First-principles data

DFT (r2SCAN) run on BeZnMg₆S₈ (Amm2) finished: formation energy referenced to the I4̄2m phases of BeMg₃S₄ and ZnMg₃S₄ = 4.547 meV atom⁻¹